Relaxed structures from a DFT study of an O vacancy near the interface of ZrO2/SiO2 on Si(001)

They can include metastable forms and reference structures, such as a clean host or a free molecule. Learned potentials proposed many of the starting structures, and made any amorphous part.

A periodic cell (H4O129Si122Zr33), relaxed in r2SCAN:
288
Lattice="10.8885 0 0 0 10.8885 0 1.0815 -0.3679 38.1182" pbc="T T T"
O 2.852 2.751 0.169
O 8.311 8.128 0.216
Si 4.031 3.876 0.311
Si 9.45 9.287 0.293
Si 1.584 1.761 0.443
Si 1.989 7.062 0.405
Si 4.09 9.402 0.441
Si 7.182 6.995 0.51
Si 7.501 1.81 0.575
Si 9.172 3.591 0.625
Si 2.813 0.068 1.633
Si 0.23 8.162 1.569
Si 8.469 0.037 1.736
Si 5.668 2.791 1.67
Si 3.019 5.477 1.746
Si 8.29 5.4 1.807
Si 5.621 8.213 1.769
Si 0.09 2.781 1.882
Si 4.262 1.389 2.995
Si 9.769 6.804 3.017
Si 1.52 9.544 3.022
Si 1.552 4.172 3.097
Si 7.024 9.587 3.072
Si 9.772 1.307 3.218
Si 6.919 4.114 3.177
Si 4.333 6.817 3.153
Si 5.617 0.038 4.408
Si 2.919 2.747 4.399
Si 2.901 8.2 4.411
Si 8.392 8.176 4.392
Si 0.245 -0.043 4.517
Si 8.338 2.717 4.464
Si 0.2 5.501 4.464
Si 5.635 5.474 4.556
Si 1.597 1.379 5.813
Si 6.971 1.371 5.807
Si 4.242 4.087 5.827
Si 9.724 4.098 5.801
Si 7.048 6.842 5.828
Si 1.557 6.854 5.807
Si 9.725 9.504 5.82
Si 4.275 9.55 5.789
Si 8.35 0.001 7.139
Si 2.94 0.022 7.187
Si 0.204 2.732 7.158
Si 5.626 2.735 7.166
Si 2.898 5.476 7.159
Si 8.382 5.454 7.19
Si 5.651 8.194 7.163
Si 11.083 8.164 7.191
Si 9.707 1.362 8.503
Si 1.552 4.117 8.519
Si 6.99 4.085 8.527
Si 4.284 6.81 8.519
Si 1.56 9.53 8.529
Si 7.018 9.548 8.531
Si 4.305 1.38 8.552
Si 9.735 6.809 8.566
Si 5.683 0.022 9.898
Si 11.045 -0.021 9.86
Si 8.337 2.706 9.882
Si 2.944 2.784 9.866
Si 5.637 5.445 9.892
Si 11.087 5.441 9.914
Si 2.94 8.178 9.887
Si 8.357 8.176 9.907
Si 1.552 1.378 11.104
Si 9.675 4.08 11.228
Si 4.346 9.529 11.229
Si 7.017 1.354 11.318
Si 4.307 4.101 11.304
Si 1.575 6.815 11.25
Si 6.981 6.812 11.255
Si 9.695 9.533 11.299
Si 2.957 0.08 12.43
Si 11.051 2.65 12.469
Si 2.953 5.506 12.639
Si 8.33 5.454 12.61
Si 11.097 8.166 12.612
Si 8.318 -0.045 12.731
Si 5.667 2.722 12.691
Si 5.672 8.173 12.667
Si 1.52 4.031 13.751
Si 1.662 9.598 13.774
Si 4.27 1.3 13.963
Si 9.776 1.314 13.965
Si 9.723 6.805 13.97
Si 7.006 4.109 14.065
Si 4.249 6.901 14.083
Si 6.993 9.473 14.194
Si 2.615 2.5 15.102
Si 10.928 5.172 15.113
Si 0.55 0.168 15.197
Si 8.718 2.955 15.231
Si 3.272 8.755 15.246
Si 5.082 10.388 15.277
Si 5.842 5.746 15.355
Si 8.229 7.834 15.501
O 1.557 1.375 15.648
O 9.835 4.072 15.72
O 7.045 6.754 15.808
H 0.831 5.803 16.192
O 3.056 3.307 16.442
O 8.162 2.176 16.557
O 11.189 10.222 16.592
H 5.349 -0.066 16.679
O 2.476 8.615 16.706
O 5.111 5.374 16.764
O 8.899 8.085 16.988
Si 1.275 9.329 17.557
Si 2.576 3.359 17.987
O 6.459 3.514 17.963
O 10.014 5.894 18.015
Si 7.854 2.694 18.06
O 1.054 3.96 18.089
Si 5.298 4.62 18.173
Si 9.777 7.485 18.226
O 11.219 8.217 18.252
O 9.217 3.456 18.54
O 2.641 1.875 18.599
O 3.809 4.18 18.678
Si 10.493 4.48 18.668
O 1.968 10.227 18.709
O 7.48 1.474 19.025
O 5.917 5.554 19.344
Si 2.06 0.719 19.549
O 9.007 7.722 19.661
O 11.452 1.202 19.964
O 6.641 10.068 20.041
O 10.739 4.725 20.239
Si 7.54 0.52 20.315
O 9.125 0.19 20.513
Si 6.379 5.169 20.85
O 2.957 0.533 20.878
Si 10.388 0.966 21.134
O 7.831 4.52 21.098
Si 9.222 7.971 21.256
Zr 5.975 8.789 21.382
O 5.314 4.113 21.505
O 6.372 6.629 21.57
O 10.421 8.913 21.598
O 7.088 1.194 21.706
Zr 9.723 4.409 21.847
O 3.282 5.703 21.765
O 10.025 2.359 21.941
O 4.118 8.195 21.895
O 9.356 6.562 22.112
O 7.882 8.557 22.073
O 2.876 3.1 22.216
Si 3.928 4.312 22.279
O 1.544 7.6 22.276
O 11.038 0.23 22.432
Si 3.035 7.135 22.459
O 5.328 10.295 22.651
Zr 3.196 0.972 22.794
O 11.316 4.741 23.172
Zr 0.7 9.179 23.201
Zr 7.605 6.609 23.379
O 2.594 9.918 23.38
Zr 6.601 0.838 23.612
O 4.897 1.933 23.65
O 1.644 1.73 23.828
O 3.897 4.522 23.941
O 8.88 4.831 23.981
O 6.486 5 23.955
Zr 10.444 1.484 24.076
O 8.433 1.961 24.098
O 3.385 7.163 24.116
O 5.91 7.616 24.093
Zr 1.871 3.764 24.215
Zr 4.457 9.185 24.256
Zr 10.487 5.982 24.738
O 8.789 7.415 24.825
O 11.477 7.824 24.79
O 10.59 10.549 24.887
O 6.333 10.118 24.958
Zr 7.545 3.6 25.143
Zr 5.041 5.935 25.096
O 3.821 0.255 25.216
O 11.01 3.034 25.344
O 1.427 5.443 25.481
O 6.573 1.7 25.622
Zr 4.545 2.24 25.807
O 2.703 3.007 25.999
O 5.622 4.039 26.108
Zr 2.135 7.278 26.148
O 3.707 8.691 26.122
O 6.709 6.362 26.472
O 3.761 5.991 26.634
O 9.894 5.955 26.658
Zr 8.452 7.46 26.844
O 8.496 9.628 26.845
Zr 6.808 -0.183 26.856
O 1.513 0.733 27.049
O 8.028 3.774 27.039
O 1.336 9.12 27.042
Zr 10.515 10.353 26.96
Zr 3.137 10.431 27.062
O 9.935 1.407 27.169
Zr 0.98 2.681 27.268
O 4.679 1.056 27.504
Zr 6.539 4.955 28.047
O 10.104 7.914 28.118
O 1.867 6.806 28.185
O 7.263 1.168 28.323
O 10.432 3.906 28.332
Zr 8.907 2.489 28.542
O 2.267 3.767 28.457
O 4.922 3.806 28.687
Zr 3.422 5.466 28.654
O 8.151 6.154 28.652
Zr 10.095 5.862 28.902
O 5.238 6.531 28.936
O 2.945 9.608 29.033
Zr 0.935 8.521 29.149
O 10.645 10.314 29.057
Zr 5.598 1.898 29.383
O 0.88 1.887 29.537
Zr 5.646 8.493 29.499
O 7.322 3.489 29.562
O 5.399 -0.223 29.948
O 3.681 1.577 30.054
O 11.129 6.988 30.307
Zr 2.311 3.02 30.384
O 7.321 8.342 30.411
O 9.247 1.875 30.456
O 2.841 5.174 30.531
Zr 3.553 10.452 30.743
Zr 10.887 0.506 30.776
O 9.59 4.692 30.919
O 4.45 8.592 31.126
O 1.047 9.428 31.059
O 5.853 2.545 31.442
Zr 7.935 3.282 31.575
O 1.928 0.948 31.828
O 1.058 3.746 31.906
Si 7.69 8.487 31.989
O 3.532 3.463 32.233
Si 10.582 4.573 32.18
O 7.083 4.986 32.24
O 9.172 7.957 32.229
Zr 11.17 7.963 32.329
O 7.439 10.017 32.437
O 9.877 0.09 32.483
O 2.429 7.286 32.462
Si 4.834 2.66 32.707
Zr 2.534 5.25 32.662
O 7.834 1.753 32.829
O 11.214 5.904 32.831
O 6.548 7.638 32.855
O 3.171 9.912 32.943
Si 8.392 0.271 33.104
O 4.236 1.19 33.094
Si 2.723 0.555 33.215
O 4.751 6.014 33.158
Si 6.4 6.01 33.25
Zr 4.079 8.04 33.192
O 9.755 3.668 33.283
O 5.435 3.366 34.052
O 11.161 8.78 34.142
O 1.894 0.847 34.532
O 2.427 5.254 34.625
O 8.217 0.083 34.725
O 7.187 5.909 34.675
Si 9.968 3.487 34.938
O 3.409 7.661 35.047
O 11.497 2.953 35.291
O 8.788 2.526 35.446
O 9.242 7.51 35.437
O 3.474 2.595 35.539
O 9.605 4.949 35.515
Si 5.104 2.841 35.575
Si 10.733 8.183 35.572
Si 7.797 1.267 35.744
O 6.186 1.609 35.717
Si 1.94 2.021 35.659
Si 8.462 6.108 35.67
Si 2.426 6.498 35.657
O 11.807 7.029 35.93
O 5.434 3.836 36.828
O 10.788 9.259 36.818
O 1.848 1.316 37.116
O 2.838 5.909 37.116
O 8.148 0.798 37.243
O 7.821 6.048 37.163
H 5.822 9.601 37.347
H 10.749 3.648 37.42
O 4.092 7.895 38.087

A periodic cell (H4O129Si122Zr33, charge +2), relaxed in r2SCAN:
288
Lattice="10.8885 0 0 0 10.8885 0 1.0815 -0.3679 38.1182" pbc="T T T"
O 2.854 2.75 0.17
O 8.317 8.125 0.223
Si 4.033 3.874 0.299
Si 9.453 9.286 0.284
Si 1.587 1.758 0.427
Si 1.991 7.052 0.403
Si 4.094 9.391 0.424
Si 7.19 6.989 0.504
Si 7.507 1.811 0.563
Si 9.181 3.592 0.612
Si 2.82 0.062 1.624
Si 0.234 8.16 1.574
Si 8.471 0.036 1.735
Si 5.673 2.788 1.669
Si 8.301 5.394 1.808
Si 3.024 5.47 1.751
Si 5.625 8.21 1.764
Si 0.093 2.778 1.877
Si 4.266 1.385 2.984
Si 9.775 6.8 3.01
Si 1.526 9.544 3.015
Si 1.556 4.164 3.09
Si 4.339 6.815 3.146
Si 7.028 9.583 3.062
Si 9.777 1.305 3.21
Si 6.923 4.112 3.171
Si 5.622 0.036 4.407
Si 2.925 2.74 4.401
Si 2.906 8.2 4.412
Si 8.397 8.172 4.394
Si 8.344 2.716 4.467
Si 0.205 5.495 4.465
Si 0.249 10.843 4.517
Si 5.639 5.471 4.556
Si 1.601 1.374 5.809
Si 6.976 1.367 5.802
Si 4.248 4.083 5.821
Si 9.729 4.096 5.798
Si 1.563 6.849 5.801
Si 7.052 6.838 5.823
Si 4.282 9.549 5.783
Si 9.731 9.5 5.815
Si 8.356 -0.003 7.143
Si 2.946 0.019 7.191
Si 0.209 2.729 7.163
Si 5.632 2.731 7.17
Si 2.905 5.472 7.162
Si 8.386 5.451 7.194
Si 5.656 8.192 7.167
Si 11.088 8.16 7.193
Si 9.712 1.359 8.501
Si 1.559 4.113 8.518
Si 6.996 4.081 8.525
Si 4.291 6.807 8.516
Si 1.567 9.526 8.525
Si 7.023 9.544 8.529
Si 4.31 1.377 8.55
Si 9.74 6.807 8.563
Si 5.688 0.019 9.905
Si 11.051 -0.025 9.865
Si 8.343 2.702 9.89
Si 2.95 2.78 9.873
Si 5.643 5.443 9.898
Si 11.094 5.439 9.919
Si 2.945 8.174 9.893
Si 8.362 8.174 9.914
Si 1.56 1.372 11.105
Si 9.683 4.078 11.227
Si 4.352 9.523 11.229
Si 7.023 1.35 11.32
Si 4.314 4.097 11.306
Si 1.582 6.813 11.251
Si 6.986 6.81 11.255
Si 9.701 9.531 11.3
Si 2.962 0.075 12.444
Si 11.06 2.646 12.48
Si 2.96 5.504 12.647
Si 8.336 5.451 12.618
Si 11.103 8.163 12.619
Si 8.324 -0.049 12.739
Si 5.673 2.72 12.699
Si 5.678 8.171 12.677
Si 1.528 4.032 13.755
Si 1.667 9.59 13.781
Si 4.279 1.297 13.968
Si 9.784 1.31 13.964
Si 9.729 6.802 13.971
Si 7.012 4.109 14.064
Si 4.25 6.903 14.086
Si 6.998 9.472 14.197
Si 2.621 2.5 15.113
Si 10.938 5.173 15.123
Si 0.555 0.163 15.213
Si 8.727 2.955 15.235
Si 3.277 8.756 15.264
Si 5.092 10.392 15.29
Si 5.845 5.746 15.365
Si 8.236 7.831 15.507
O 1.561 1.374 15.647
O 9.844 4.07 15.718
O 7.052 6.752 15.806
H 0.841 5.806 16.2
O 3.065 3.297 16.453
O 8.164 2.178 16.554
O 11.2 10.219 16.605
H 5.368 -0.062 16.689
O 2.484 8.617 16.72
O 5.11 5.377 16.769
O 8.909 8.087 16.987
Si 1.283 9.326 17.575
Si 2.578 3.354 17.998
O 6.461 3.518 17.959
O 10.017 5.891 18.006
Si 7.854 2.697 18.057
O 1.055 3.954 18.087
Si 5.297 4.618 18.176
Si 9.782 7.481 18.226
O 11.224 8.212 18.26
O 9.216 3.456 18.542
O 2.642 1.873 18.618
O 3.81 4.18 18.686
Si 10.496 4.477 18.663
O 1.973 10.223 18.728
O 7.477 1.47 19.012
O 5.916 5.551 19.348
Si 2.058 0.718 19.566
O 9.002 7.714 19.656
O 11.447 1.199 19.975
O 6.636 10.07 20.036
O 10.742 4.729 20.234
Si 7.533 0.524 20.303
O 9.115 0.196 20.522
O 2.945 0.536 20.905
Si 6.374 5.171 20.854
Si 10.379 0.97 21.14
O 7.831 4.536 21.117
Si 9.225 7.975 21.245
Zr 5.976 8.788 21.367
O 5.317 4.113 21.52
O 6.358 6.635 21.57
O 10.426 8.919 21.576
O 7.072 1.205 21.691
Zr 9.729 4.415 21.839
O 3.292 5.709 21.786
O 10.022 2.366 21.949
O 4.121 8.211 21.955
O 9.365 6.573 22.114
O 7.88 8.56 22.062
O 2.878 3.105 22.241
Si 3.935 4.315 22.298
O 1.54 7.598 22.28
O 11.014 0.231 22.446
Si 3.028 7.138 22.476
O 5.335 10.301 22.644
Zr 3.185 0.981 22.817
O 11.321 4.751 23.174
Zr 0.685 9.179 23.192
Zr 7.607 6.614 23.362
O 2.573 9.919 23.385
Zr 6.6 0.847 23.586
O 4.921 1.958 23.666
O 1.622 1.739 23.831
O 3.899 4.521 23.963
O 8.885 4.841 23.982
O 6.493 5.013 23.965
Zr 10.432 1.483 24.082
O 8.419 1.974 24.089
O 3.373 7.169 24.14
O 5.911 7.622 24.099
Zr 1.861 3.771 24.219
Zr 4.45 9.184 24.227
Zr 10.493 5.992 24.73
O 8.786 7.424 24.816
O 11.477 7.826 24.786
O 10.538 10.545 24.899
O 6.292 10.138 24.968
Zr 7.567 3.619 25.135
Zr 5.045 5.949 25.1
O 3.77 0.3 25.176
O 10.998 3.046 25.352
O 1.427 5.451 25.493
O 6.6 1.691 25.648
Zr 4.542 2.267 25.788
O 2.704 2.995 26.01
O 5.637 4.046 26.107
Zr 2.142 7.294 26.137
O 3.734 8.73 26.137
O 6.683 6.404 26.5
O 3.765 6.009 26.639
O 9.886 5.965 26.653
Zr 6.758 -0.074 26.829
Zr 8.454 7.46 26.825
O 8.407 9.639 26.881
O 1.447 0.742 27.018
O 8.03 3.793 27.039
O 1.316 9.133 27.011
Zr 10.453 10.342 26.967
Zr 3.065 10.47 27.01
O 9.882 1.403 27.172
Zr 0.958 2.696 27.268
O 4.715 0.992 27.46
Zr 6.537 4.956 28.049
O 10.095 7.952 28.084
O 1.856 6.813 28.176
O 10.432 3.921 28.33
O 7.257 1.183 28.352
O 2.269 3.759 28.453
Zr 8.908 2.511 28.557
Zr 3.395 5.465 28.643
O 8.147 6.174 28.645
O 4.918 3.766 28.667
Zr 10.089 5.879 28.895
O 5.226 6.499 28.955
O 2.909 9.622 28.992
Zr 0.931 8.539 29.131
O 10.636 10.323 29.064
Zr 5.595 1.918 29.386
O 0.886 1.889 29.526
O 7.321 3.51 29.567
Zr 5.629 8.44 29.584
O 5.372 10.57 29.842
O 3.693 1.545 30.043
O 11.109 7.017 30.291
Zr 2.319 3.012 30.384
O 9.256 1.889 30.462
O 2.833 5.172 30.524
O 7.319 8.301 30.455
Zr 3.514 10.425 30.71
Zr 10.889 0.515 30.776
O 9.595 4.7 30.907
O 1.092 9.437 31.045
O 4.414 8.543 31.122
O 5.861 2.527 31.434
Zr 7.943 3.292 31.586
O 1.947 0.948 31.815
O 1.063 3.736 31.898
Si 7.7 8.477 32.031
O 3.547 3.462 32.215
Si 10.591 4.574 32.166
O 7.072 4.992 32.236
O 9.183 7.954 32.261
Zr 11.185 7.969 32.325
O 7.441 10.018 32.437
O 9.882 0.08 32.474
O 2.433 7.287 32.484
Si 4.844 2.658 32.704
Zr 2.542 5.247 32.661
O 7.843 1.754 32.826
O 11.23 5.906 32.806
O 6.544 7.642 32.891
O 3.19 9.912 32.923
Si 8.399 0.271 33.103
O 4.25 1.193 33.102
Si 2.741 0.555 33.206
O 4.746 6.016 33.171
Zr 4.07 8.036 33.245
O 9.755 3.675 33.27
Si 6.396 6.005 33.263
O 5.443 3.372 34.044
O 11.177 8.77 34.142
O 1.904 0.842 34.519
O 2.417 5.244 34.624
O 8.226 0.082 34.722
O 7.189 5.89 34.681
Si 9.973 3.487 34.927
O 3.394 7.649 35.075
O 11.501 2.947 35.276
O 8.792 2.529 35.437
O 9.237 7.51 35.432
O 3.479 2.595 35.53
O 9.618 4.949 35.505
Si 1.945 2.018 35.644
Si 5.109 2.841 35.565
Si 10.73 8.177 35.568
Si 7.802 1.27 35.736
O 6.191 1.61 35.709
Si 8.47 6.101 35.666
Si 2.405 6.476 35.668
O 11.791 7.014 35.94
O 5.437 3.836 36.821
O 10.789 9.256 36.812
O 1.852 1.315 37.104
O 2.823 5.887 37.125
O 8.15 0.801 37.237
O 7.834 6.037 37.162
H 5.82 9.587 37.326
H 10.761 3.655 37.41
O 4.095 7.879 38.083

A periodic cell (H4O129Si122Zr33, charge +1, net moment 1 μB), relaxed in r2SCAN:
288
Lattice="10.8885 0 0 0 10.8885 0 1.0815 -0.3679 38.1182" pbc="T T T"
O 2.857 2.742 0.14
O 8.318 8.118 0.194
Si 4.033 3.869 0.313
Si 9.451 9.283 0.299
Si 1.591 1.754 0.438
Si 1.987 7.053 0.423
Si 4.088 9.386 0.435
Si 7.189 6.99 0.515
Si 7.505 1.808 0.581
Si 9.175 3.586 0.623
Si 2.817 0.059 1.626
Si 0.231 8.159 1.577
Si 8.47 0.031 1.737
Si 5.67 2.786 1.672
Si 8.297 5.394 1.808
Si 3.023 5.467 1.752
Si 5.624 8.207 1.766
Si 0.097 2.776 1.875
Si 4.264 1.382 2.993
Si 9.772 6.798 3.021
Si 1.526 9.542 3.024
Si 1.555 4.162 3.1
Si 7.025 9.58 3.072
Si 9.779 1.302 3.213
Si 6.923 4.109 3.177
Si 4.34 6.811 3.154
Si 5.621 0.033 4.407
Si 2.924 2.739 4.399
Si 2.908 8.195 4.41
Si 8.395 8.171 4.394
Si 8.345 2.712 4.461
Si 0.206 5.495 4.465
Si 0.25 10.843 4.517
Si 5.641 5.469 4.557
Si 1.602 1.374 5.814
Si 6.977 1.367 5.804
Si 4.247 4.082 5.825
Si 9.729 4.093 5.801
Si 1.563 6.849 5.806
Si 7.053 6.838 5.83
Si 4.28 9.545 5.789
Si 9.73 9.5 5.819
Si 8.356 -0.002 7.137
Si 2.946 0.018 7.187
Si 0.209 2.729 7.158
Si 5.632 2.73 7.164
Si 2.905 5.472 7.157
Si 8.388 5.45 7.19
Si 5.656 8.191 7.163
Si 11.089 8.161 7.189
Si 9.713 1.359 8.502
Si 1.559 4.114 8.518
Si 6.996 4.081 8.526
Si 4.289 6.806 8.518
Si 1.566 9.526 8.528
Si 7.024 9.545 8.53
Si 4.311 1.377 8.551
Si 9.741 6.806 8.565
Si 5.689 0.019 9.898
Si 11.051 -0.024 9.858
Si 8.344 2.703 9.88
Si 2.951 2.781 9.864
Si 5.643 5.442 9.889
Si 11.095 5.439 9.913
Si 2.945 8.174 9.886
Si 8.364 8.175 9.905
Si 1.559 1.375 11.104
Si 9.683 4.077 11.226
Si 4.35 9.527 11.228
Si 7.024 1.352 11.317
Si 4.313 4.098 11.302
Si 1.581 6.813 11.251
Si 6.986 6.811 11.25
Si 9.702 9.532 11.298
Si 2.962 0.076 12.431
Si 11.06 2.648 12.469
Si 2.96 5.503 12.639
Si 8.337 5.454 12.602
Si 11.104 8.165 12.611
Si 8.325 -0.046 12.73
Si 5.673 2.72 12.687
Si 5.677 8.171 12.664
Si 1.529 4.028 13.754
Si 1.666 9.595 13.78
Si 4.278 1.297 13.961
Si 9.784 1.314 13.965
Si 9.728 6.803 13.965
Si 7.014 4.111 14.056
Si 4.254 6.901 14.083
Si 6.997 9.473 14.189
Si 2.624 2.494 15.1
Si 10.934 5.173 15.108
Si 0.556 0.169 15.201
Si 8.727 2.963 15.219
Si 3.279 8.755 15.249
Si 5.851 5.746 15.348
Si 5.089 10.387 15.276
Si 8.231 7.832 15.489
O 1.565 1.374 15.66
O 9.842 4.075 15.732
O 7.051 6.753 15.818
H 0.834 5.806 16.19
O 3.074 3.289 16.451
O 8.16 2.192 16.551
O 11.197 10.229 16.606
H 5.357 -0.067 16.678
O 2.489 8.622 16.719
O 5.123 5.365 16.762
O 8.906 8.089 16.982
Si 1.283 9.331 17.559
Si 2.583 3.354 17.986
O 6.46 3.511 18.002
O 10.018 5.896 18.018
Si 7.859 2.698 18.051
O 1.059 3.951 18.089
Si 5.296 4.619 18.169
Si 9.784 7.489 18.21
O 11.225 8.22 18.262
O 2.648 1.88 18.633
O 9.218 3.457 18.557
Si 10.499 4.477 18.65
O 3.809 4.185 18.686
O 1.969 10.222 18.731
O 7.502 1.464 19.011
O 5.907 5.559 19.35
Si 2.055 0.717 19.558
O 9.008 7.719 19.655
O 11.446 1.201 19.978
O 6.639 10.073 20.042
O 10.747 4.724 20.231
Si 7.538 0.528 20.303
O 9.114 0.189 20.549
Si 6.368 5.17 20.847
O 2.936 0.535 20.91
Si 10.384 0.97 21.145
O 7.827 4.544 21.13
Si 9.227 7.973 21.24
Zr 5.978 8.781 21.357
O 5.316 4.111 21.522
O 6.348 6.631 21.575
O 10.419 8.92 21.594
O 7.067 1.21 21.691
Zr 9.734 4.415 21.824
O 3.291 5.709 21.793
O 10.025 2.363 21.96
O 4.123 8.213 21.972
O 9.371 6.571 22.116
O 7.877 8.55 22.06
O 2.875 3.105 22.246
Si 3.934 4.313 22.298
O 1.539 7.597 22.287
O 11.029 0.234 22.451
Si 3.028 7.137 22.482
O 5.345 10.293 22.645
Zr 3.179 0.98 22.813
O 11.322 4.748 23.176
Zr 0.684 9.181 23.198
Zr 7.607 6.603 23.353
O 2.575 9.918 23.392
Zr 6.6 0.844 23.583
O 4.922 1.955 23.666
O 1.623 1.741 23.839
O 3.9 4.518 23.965
O 8.886 4.838 23.988
O 6.493 5.005 23.969
Zr 10.432 1.485 24.082
O 8.418 1.969 24.094
O 3.373 7.166 24.147
O 5.913 7.613 24.107
Zr 1.862 3.771 24.222
Zr 4.453 9.178 24.222
Zr 10.494 5.992 24.725
O 8.784 7.419 24.813
O 11.477 7.827 24.791
O 10.532 10.545 24.9
O 6.288 10.134 24.975
Zr 7.57 3.615 25.136
Zr 5.047 5.945 25.103
O 3.768 0.304 25.177
O 10.997 3.046 25.357
O 1.428 5.451 25.494
O 6.6 1.683 25.653
Zr 4.542 2.263 25.786
O 2.706 2.993 26.015
O 5.639 4.042 26.11
Zr 2.145 7.294 26.138
O 3.738 8.734 26.141
O 6.683 6.406 26.506
O 3.767 6.008 26.64
O 9.889 5.966 26.651
Zr 6.745 -0.078 26.836
Zr 8.459 7.453 26.821
O 8.401 9.636 26.884
O 1.438 0.742 27.012
O 8.031 3.795 27.04
O 1.314 9.134 27.01
Zr 10.447 10.339 26.971
Zr 3.055 10.473 27.006
O 9.875 1.399 27.174
Zr 0.958 2.698 27.274
O 4.715 0.98 27.46
Zr 6.537 4.955 28.053
O 10.096 7.954 28.083
O 1.864 6.819 28.177
O 10.431 3.922 28.33
O 7.255 1.183 28.352
O 2.268 3.765 28.454
Zr 8.908 2.512 28.561
Zr 3.398 5.467 28.649
O 8.149 6.175 28.646
O 4.92 3.767 28.67
Zr 10.09 5.88 28.902
O 5.228 6.504 28.955
O 2.912 9.63 28.99
Zr 0.933 8.54 29.134
O 10.636 10.324 29.065
Zr 5.597 1.918 29.398
O 0.889 1.89 29.521
O 7.323 3.511 29.569
Zr 5.623 8.451 29.582
O 5.374 10.581 29.857
O 3.69 1.549 30.038
O 11.115 7.018 30.287
Zr 2.319 3.018 30.388
O 9.262 1.892 30.46
O 2.835 5.173 30.524
O 7.312 8.305 30.451
Zr 3.51 10.431 30.717
Zr 10.892 0.517 30.78
O 9.598 4.707 30.903
O 1.097 9.44 31.045
O 4.409 8.543 31.114
O 5.858 2.534 31.435
Zr 7.945 3.298 31.595
O 1.947 0.951 31.813
O 1.061 3.738 31.896
Si 7.701 8.477 32.028
O 3.545 3.463 32.215
Si 10.589 4.578 32.168
O 7.069 4.996 32.23
O 9.186 7.954 32.242
Zr 11.189 7.974 32.34
O 7.445 10.016 32.433
O 9.881 0.082 32.471
O 2.433 7.289 32.486
Si 4.843 2.661 32.711
Zr 2.543 5.248 32.674
O 7.841 1.749 32.812
O 11.23 5.909 32.806
O 6.546 7.642 32.887
O 3.188 9.914 32.916
Si 8.398 0.27 33.107
O 4.25 1.19 33.087
Si 2.74 0.557 33.209
O 4.746 6.02 33.169
O 9.748 3.679 33.263
Si 6.397 6.006 33.267
Zr 4.068 8.036 33.258
O 5.443 3.373 34.046
O 11.165 8.778 34.142
O 1.901 0.841 34.517
O 2.424 5.25 34.626
O 8.223 0.084 34.72
O 7.191 5.889 34.678
Si 9.971 3.487 34.931
O 3.391 7.649 35.072
O 11.501 2.946 35.259
O 8.784 2.527 35.417
O 9.232 7.511 35.417
O 3.476 2.596 35.509
O 9.616 4.953 35.495
Si 5.108 2.842 35.577
Si 10.721 8.183 35.579
Si 7.799 1.269 35.746
O 6.188 1.606 35.697
Si 1.944 2.016 35.651
Si 8.467 6.104 35.677
Si 2.402 6.478 35.683
O 11.785 7.012 35.914
O 5.438 3.836 36.822
O 10.791 9.256 36.815
O 1.853 1.312 37.101
O 2.814 5.891 37.131
O 8.155 0.806 37.237
O 7.83 6.037 37.162
H 5.814 9.58 37.333
H 10.737 3.633 37.407
O 4.091 7.874 38.074
